When L12 TiZn3 [Pm-3m] is calculated with r2SCAN meta-GGA, the formation energy is -0.22 eV per atom.

We ran DFT (PBEsol) on tetragonal Ti2Si [P4/nmm] and found that its formation energy is -0.69 eV per atom.